Simulation summary

According to ωB97M-V/SMD//B3LYP-D4, the third transition state in the aqueous cleavage of the Si-O bond of Si(OH)2F-OSi(OH)3 (a cluster model of SiO2) by acid hydrolysis with H3O⁺ (6 further explicit waters, etchant at 1 mol/L, associative path; at this point: Si-O breaks) has a Wiberg bond index of the Si–O bond to the leaving group of 0.10, an IAO-derived charge of the silicon center of 1.99 e and a net atomic charge of the leaving O from IAO population analysis of -0.90 e. According to ωB97X-D3(BJ), gaseous CoHBr(CO)2(NO) (remark: spin-contaminated) has an electric dipole magnitude of 3.89 D. According to r2SCAN, an O atom (bonded to 2 In and 1 Ga; 2.40 Å from the defect) at interstitial H (charge +1; as a hydroxyl; nearest metals In at 2.5 Å, In at 2.6 Å, Ga at 2.9 Å, In at 3.2 Å and In at 3.5 Å) in amorphous InGaZnO4 of low density (5.53 g/cm³) (remark: such values missed their lab check; a learned potential made the glass) has a ¹⁷O NMR quadrupolar coupling parameter C_Q of 4.36 MHz and an EFG tensor asymmetry of 0.76. At the RPBE//rev-vdW-DF2 level, the reaction Ru(chd)(CO)3* → Ru(cyclo[CH2CHCHCHCHCH])(CO)3* + H* on Al-terminated RuAl(100) precovered with 1.9 CH3CH(CH2)CH3 per nm² (1.61 nm² cell, chd: 1,3-cyclohexadiene) (remark: any barrier to entering the layer is left out) shows an energy of the activated complex relative to the reactant in the gas phase of 1.80 eV. According to PBEsol ΔSCF on r2SCAN+rVV10 geometries, an N atom (bonded to 2 C and Si) of intact adsorbed SiH(NMe2)3 on pristine β-Si3N4(0001) (adsorbed at a surface density of 0.67 × 10¹⁴ per cm²) (remark: its lab check passed, but had no case like this; the surface is metastable, as it has a lower form; at best metastable, as a reacted form is lower) has a N 1s core-level binding energy (CLBE, from the surface's pre-adsorption vacuum level, aligned to one measured peak) of 404.91 eV and a N 1s core-level shift with respect to the substrate line of 2.10 eV. At the r2SCAN ΔSCF on r2SCAN+rVV10 geometries level, a C atom (bonded to 3 H and C; one of 6 alike) of intact adsorbed 2,2,6,6-tetramethyl-3,5-heptanedione (enol) on hydroxylated monoclinic HfO2(-111), with 2.3 terminal OH and 2.3 bridging OH per nm² (coverage 0.57 per nm²) (remark: not checked against measurements; at best metastable, as a reacted form is lower) shows a core-level C 1s binding-energy shift (relative to C bonded to 3 H and C in gaseous Hthd, a mean over 6 such atoms) of -0.25 eV, an initial-state part of the C 1s shift (relative to C bonded to 3 H and C in gaseous Hthd, a mean over 6 such atoms) of 0.69 eV and a final-state (screening) part of the C 1s shift (relative to C bonded to 3 H and C in gaseous Hthd, a mean over 6 such atoms) of -0.94 eV. According to HSE06 on r2SCAN geometries, an O atom (bonded to 1 In, 1 Ga and 2 Zn; 3.86 Å from the defect) at interstitial H (charge -1; as a hydroxyl; nearest metals Zn at 2.4 Å, Ga at 2.5 Å, In at 2.6 Å, Zn at 2.7 Å and Zn at 2.7 Å) in amorphous multicomponent oxide with In, Ga and Zn cations in a mole ratio of 1:4:1 (remark: such values missed their lab check; a learned potential made the glass; it may ionize in a larger cell; metals trap two of the electrons, and in HSE06 such forms are almost never as stable as charge +1; the sign means little, as η is near 1) has a ¹⁷O NMR quadrupolar coupling parameter C_Q of 1.71 MHz. At the r2SCAN with a full core hole level, an O atom (neighbours Ga at 1.83 Å (which has 4 O), Ga at 1.93 Å (4 O), Ga at 1.97 Å (4 O); 2.11 Å from the defect) at an O vacancy (charge +2; the missing O was bonded to 2 Ga and 1 Zn; nearest metals Ga at 1.8 Å, Zn at 2.5 Å, Ga at 2.6 Å, Ga at 2.7 Å and Ga at 3.4 Å) in amorphous Ga-Zn oxide (Ga:Zn = 1:1) (remark: such values missed their lab check; a learned potential made the glass; includes a lasting rearrangement of the glass) shows a shift in the O K-edge absorption threshold with respect to the same atom without the defect of 0.50 eV and an O K-edge XAS centroid shift vs. the same atom in the defect-free structure of 0.04 eV. At the HSE06 on r2SCAN geometries level, an O atom (bonded to 2 In and 1 Ga; 3.49 Å from the defect) at interstitial H (charge -1; as a hydroxyl; nearest metals Ga at 2.4 Å, In at 2.6 Å, Ga at 2.7 Å, Ga at 2.9 Å and Ga at 2.9 Å) in amorphous indium gallium oxide with an atomic In:Ga ratio of 1:5 (remark: such values missed their lab check; a learned potential made the glass; metals trap two of the electrons, and in HSE06 such forms are almost never as stable as charge +1) shows a ¹⁷O NMR quadrupolar coupling parameter C_Q of 3.74 MHz. At the r2SCAN level, a Zn atom (bonded to 4 O; 3.48 Å from the defect) at an O vacancy (charge +2; the missing O was bonded to 2 In and 2 Zn; nearest metals In at 2.4 Å, In at 2.4 Å, Zn at 2.6 Å, Zn at 3.4 Å and Zn at 3.5 Å) in amorphous multicomponent oxide with In, Ga and Zn cations in a mole ratio of 2:1:3 (remark: such values missed their lab check; a learned potential made the glass) shows a ⁶⁷Zn NMR quadrupolar coupling parameter C_Q of 27.2 MHz and an EFG tensor asymmetry of 0.33. According to DD-PBE0 on HSE06 geometries, a Sr-on-Al substitution (Sr(Al)) in wurtzite AlN (P63mc, No. 186) (charge +2, spin 3/2, about Cs symmetry, nucleus: Sr with 5 N at 2.26 to 2.93 Å, part of the defect, 2.3 Å from the atom with the most spin) (remark: the ground state is unsure; rough, as it's sensitive to the k-mesh; the isotropic part lacks core polarization) has an isotropic ⁸⁷Sr hyperfine coupling constant of -36.6 MHz and a dipolar hyperfine coupling constant T of ⁸⁷Sr (A∥ = a_iso + 2T) of 2.96 MHz. At the r2SCAN+rVV10 level, the removal of one surface atom as SiI4(g) on Si(110), with one H on each top Si atom, after replacing 9.6 H per nm² by I (1.25 nm² cell) (remark: not checked against measurements; a rebuilt layer, which a real surface needn't reach; an upper bound) shows a minimum removal energy over the sites sampled, any ligands coming from the surface of 3.31 eV. At the r2SCAN on HSE06 geometries level, a Ta–Sr defect pair (Ta(Zr)–Sr(Zr)) in monoclinic ZrO2 (P21/c, No. 14) (charge -2, spin 1/2, about C1 symmetry, nucleus: Zr with 7 O at 1.99 to 2.32 Å, 3.92 Å from the atom with the most spin) (remark: not checked against measurements) shows a quadrupole interaction constant eQV_zz/h for zirconium-91 of -35.5 MHz. According to r2SCAN+rVV10, the reaction 1/2 H2(g) → H(surface) on monolayer-H-terminated 4H-SiC(0001), one H per surface Si atom, after adsorbing 12.2 H per nm² (0.98 nm² supercell) (remark: this method missed its lab check on metals; a rebuilt layer, which a real surface needn't reach; on the hexagonally stacked one of this polytype's two terraces) has a ΔE_r averaged over coverage from 0 to this value of 0.18 eV and a mean energy change of the reaction on going from 8.1 nm⁻² to this coverage of 0.23 eV. At the PBE0-D3(BJ) on r2SCAN+rVV10 geometries level, the reaction Ta-N + H2S → Ta-SH + H-N of one molecule with one Ta-N bond in non-crystalline Ta3N5 (for one 2.09 Å bond chosen as representative, with 5 N around the Ta under attack and 4 Ta around the leaving N, at 97°, 99° and 148° to the bond) (remark: the same calculation in r2SCAN+rVV10 missed its lab check on reaction energies; a learned potential made the glass; other bonds change too; the search is unsure in glasses with a metal; the attacked bond doesn't fully break) shows a Δ_rE relative to the infinitely separated molecule and glass, negative if exoergic of 0.93 eV. According to HSE06 ΔSCF, an O atom (bonded to 1 Si at 1.61 Å and 1 Zr at 2.04 Å with an angle of 104°; 4.4 Å from the defect's centre; 0.3 Å into the amorphous SiO2 from the interface) at an O vacancy with 2 Al in place of Zr and Hf beside it (charge -2; 0.8 Å into the orthorhombic Hf0.5Zr0.5O2 from the interface) in a stack of orthorhombic Hf0.5Zr0.5O2(100) on amorphous SiO2 (remark: atoms' shifts narrowly missed their lab check; one small model of the interface; the alloy is an ordered stand-in; includes a wider rearrangement of the stack; atoms move off their sites; includes this model's interface dipole) has an O 1s core-level shift vs. the average line in pristine orthorhombic Hf0.5Zr0.5O2 of -0.65 eV. At the r2SCAN+rVV10 level, an O atom (bonded to C and Al) of intact adsorbed Al(OMe)3 on Cu(111) (clean surface) (adsorbed at a surface density of 1.14 × 10¹⁴ per cm²) shows a length of the O–C bond of 1.40 Å, a length of the O–Al bond of 1.70 Å and a height h above the top non-H atom of the adsorbate-free slab of 3.4 Å. At the HSE06 level, Y on Al's site next to Y on Al's site in α-Al2O3 (R-3c) (in its lowest form at each charge) (remark: the supercell may bias an open shell's anisotropy; not checked against measurements) shows a formation energy shift per percent of tensile biaxial (001) strain, q = +1, at E_F = E_V of -759 meV/%, a dE_f/dε for uniaxial stress ∥ [100] (ε > 0 in tension, q = +1, E_F = E_VBM, min. over orientations) of -302 meV/% and a maximum strain derivative of the defect formation energy over orientations, uniaxial tension along [100], charge state +1, Fermi level at the VBM of -246 meV/%. According to PBEsol on r2SCAN+rVV10 geometries, a free-standing rutile (P42/mnm) TiO2(110) slab with 6 cation layers (2 × 1 lateral supercell, no passivation, Be_Ti ×1 and V_O ×1 per 38 Å² cell, dopants in the outermost cation plane) (remark: the same calculation in r2SCAN+rVV10 missed its lab check) has an E_seg of Be from mid-film, negative = favorable of -0.671 eV per Be. According to r2SCAN, an O atom (bonded to 3 Ga at 1.91 to 2.09 Å) in amorphous gallium zinc oxide with an atomic Ga:Zn ratio of 5:1 (undefected host, quenched structure no. 8) (remark: such values missed their lab check; a learned potential made the glass) has a ¹⁷O NMR quadrupolar coupling parameter C_Q of 2.56 MHz and an EFG tensor asymmetry of 0.58. According to r2SCAN+rVV10, a 3-atom In cluster on α-cristobalite SiO2(101) with 2.4 OSiMe3 and 2.4 OH per nm² (lowest heaped or upright form) (remark: may include a change of the surface itself; an atom lies within the surface) has a smallest In-In separation within the cluster of 2.90 Å, a d_min to surface O of 2.79 Å, a net Bader charge of the cluster of 0.22 e, a net Hirshfeld spin moment of the cluster of 2.5 μB and an energy to detach the cluster from the support with its shape held frozen (positive if bound) of 0.64 eV. At the r2SCAN+rVV10//rev-vdW-DF2 level, Zr(CH3O)(MeCp)(CH3) adsorbed on Al-terminated D023-ZrAl3(110) (remark: the same calculation in rev-vdW-DF2 missed its lab check) shows a ΔE_f [Zr(s), CH4(g), H2O(g), H2(g) reference] of 4.42 eV. According to binary-encounter-Bethe (BEB) theory on G0W0 levels//ωB97X-D3(BJ), gaseous SiH(NHtBu) (name: (tert-butylamido)hydridosilicon) (remark: not checked against measurements) has an electron energy at the peak of the ionisation cross section of 68 eV. At the rev-vdW-DF2 level, the reaction Cu(P(CH3)3)(Cp)* → Cu(cyclo[CCHCHCHCH])(P(CH3)3)* + H* on Al-terminated θ-CuAl2(001) precovered with 21.9 Cu per nm² (supercell area of 1.83 nm²) (remark: this method missed its lab check on clean surfaces' barriers; an adsorbate's ring lies on the surface, and has nearly left its metal; it may split as it lands; the layer has a lower arrangement that the search missed; the surface itself rearranges; the layer is metastable) shows a transition-state energy relative to the adsorbed reactant of 1.31 eV. According to binary-encounter-Bethe (BEB) theory on G0W0 levels//ωB97X-D3(BJ), gaseous Te(OH)(OMe) (name: hydroxo(methoxo)tellurium) (remark: this method missed its lab check) has a peak total electron-impact ionisation cross-section of 11.9 Å². According to r2SCAN ΔSCF on r2SCAN+rVV10 geometries, a Cl atom (in Cl2MoO2; bonded to Mo; one of 2 alike) of reacted MoO2Cl2 (inserted into a surface Ge-Ge bond) on 2×1-reconstructed Ge(100) slab with both atoms of every dimer singly H-terminated (adsorbed at a surface density of 0.78 × 10¹⁴ per cm²) (remark: not checked against measurements; other products may be lower; less sure, as electrons probably drifted into a level that the hole pulls down) has a Cl 2p3/2 binding energy shift relative to Cl bonded to Mo in gas-phase MoO2Cl2 of -3.71 eV and a screening contribution to the Cl 2p3/2 binding energy shift with respect to Cl bound to Mo in gaseous MoO2Cl2 of -2.07 eV. According to rev-vdW-DF2, HCO adsorbed on Mo(110) already carrying 2.9 (CH3)3CN adsorbates per square nanometre (supercell area of 1.75 nm²) (remark: this method missed its lab check on clean surfaces; the clean surface's cell may differ in width) has an adsorption energy difference from the bare surface (positive if weaker) of 0.36 eV. At the PBE0-D3(BJ)/SMD//B3LYP-D4 level, the breaking of the Si-O bond in a cluster model of SiO2, SiF3-OSi(OH)3, on reaction with F⁻ in the aqueous phase (6 additional explicit water molecules, 1 M etchant, associative mechanism) (remark: this method missed its lab check) shows a Δ‡G at 25 °C (greatest increase from the reactants or any preceding local minimum) of 33.0 kJ mol⁻¹ and a log10 of the per-bond transition state theory rate in s⁻¹ at 25 °C in 1 M etchant of 7.0. At the HSE06-D3(BJ)//r2SCAN+rVV10 level, the ligand transfer O* + SOCl2 → O-SOCl* + Cl*, which hands Cl to a top Ni atom (originally bonded to 5 O) on clean NiO(100) slab (1.38 nm² supercell) (remark: not checked against measurements; a higher saddle may lie on the way; the saddle covers only a later part of the step; the saddle covers only part of the step; the saddle may be that of another motion) shows a reverse barrier of 0.12 eV. According to PBE0-D3(BJ)//ωB97X-D3(BJ), the reactant adduct in the vapor-phase ligand-exchange step Al(C2H5)(CH3)Cl + Zn(C2H5)2 → Al(C2H5)2Cl + Zn(C2H5)(CH3) (singlet state) (remark: not checked against measurements) has a ΔH_298 with respect to the isolated reactants of -74.4 kJ mol⁻¹. At the r2SCAN level, Si replacing Cu at the coincident-site interface formed by Al-terminated θ-CuAl2(001) and Ta-terminated WC-type TaN(0001) (one solute atom per 1.08 nm², with TaN strained 0.1% and -3.7% to fit a 3:15 surface-cell match at 15° rotation) (remark: this method missed its lab check; an idealized interface, with no sites tried inside the TaN; the fracture surfaces are metastable; a lower, rearranged form isn't counted; may depend strongly on the coverage; the host has moments that may be an artifact; the conductor would break within itself first) shows a change in ideal work of separation per segregant atom, Rice-Wang thermodynamic model, segregant on the CuAl2 fracture surface (negative if embrittling) of -0.37 eV and a ΔW_sep/A, solute on the CuAl2 fracture surface of -0.05 J m-2. At the r2SCAN level, a Ga atom (bonded to 4 O and 1 H; to 4 O without the defect; 1.92 Å from the defect) at interstitial H (charge -1; as H on metal; nearest metals Zn at 1.6 Å, Ga at 1.9 Å, Ga at 2.7 Å, Zn at 2.7 Å and Zn at 3.6 Å) in amorphous multicomponent oxide with In, Ga and Zn cations in a mole ratio of 1:3:2 (remark: not checked against measurements; a learned potential made the glass; usually not the lowest form at this charge; without the cell's charged background, about 0.2 eV higher per unit of positive charge; with the core hole its sign may differ) shows a Ga 1s BE shift (initial state only) vs. mean Ga BE of the defect-free film of -0.32 eV and an initial-state Ga 1s core-level binding energy shift relative to the same atom in the defect-free structure of -0.32 eV.